First-principles data

Rh₃Co (No. 194)
functional: r²SCAN
average Bader volume of Co: 10.1 Å^3
average Bader volume of Rh: 14.3 Å^3